Computed values

Q: What does r²SCAN give for the (0 1 0) face of NbCoAl (#62) (slab thickness = 3.9 Å)?
A: The mean distance to the nearest neighbour is 2.385 Å, the distance between the film's outermost nuclei is 2.414 Å and the shortest distance between two atoms is 2.333 Å.

Task: estimate the r²SCAN result for the (1 1 0) face of Ca3Al2Ge4 (#12) (slab thickness = 3.8 Å).
Answer: mean distance to the nearest neighbour 2.619 Å, distance between the film's outermost nuclei 2.735 Å and shortest distance between two atoms 2.436 Å

Q: What does GGA-PBEsol give for the (0 1 0) face of Sr2Ag2In (#15) (slab thickness = 12.2 Å)?
A: The mean distance to the nearest neighbour is 2.968 Å, the distance between the film's outermost nuclei is 10.85 Å and the shortest distance between two atoms is 2.736 Å.

Q: What does r²SCAN give for the (10-10) face of La2Ir (#164) (slab thickness = 10.9 Å)?
A: The mean distance to the nearest neighbour is 2.791 Å, the distance between the film's outermost nuclei is 9.093 Å and the shortest distance between two atoms is 2.722 Å.

Q: What does r2SCAN+D3(BJ) give for a two-dimensional (2D) nanosheet of AuF2 (#64) (thickness 1 layer)?
A: The mean distance to the nearest neighbour is 2.090 Å, the height between the outermost atoms is 2.004 Å, the lattice constant a is 3.630 Å and the lattice constant b is 6.374 Å.

Q: What does GGA-PBEsol give for a (110) film of SrCa2Al (about 8 Å thick (on the ordered crystal's own axes), with La for the outermost Ca)?
A: The mean distance to the nearest neighbour is 3.250 Å, the height between the outermost atoms is 5.778 Å and the distance from a replaced site to the nearest atom of the rest of the film is 3.157 Å.

Q: What does r²SCAN give for the (0 0 1) face of Ag6Al (#12) (slab thickness = 12.6 Å)?
A: The mean distance to the nearest neighbour is 2.773 Å, the distance between the film's outermost nuclei is 11.38 Å and the shortest distance between two atoms is 2.685 Å.

Q: What does r2SCAN+rVV10 give for a two-dimensional (2D) nanosheet of NiBi2F8 (#12) (2 monolayers) (remark: not the ground state)?
A: The mean distance to the nearest neighbour is 2.153 Å, the height between the outermost atoms is 6.629 Å and the mean spacing of the layers is 4.020 Å.